First-principles data

Within DFT-PBEsol, Bi at the Σ13 (320)[001] symmetric tilt grain boundary in fcc Cu (one solute atom per 0.69 nm²) (remark: only its sign in r2SCAN was checked against measurements) is found to have a ΔW_sep per solute atom (Rice-Wang), as-cleaved solute site, negative for embrittlement of -1.41 eV.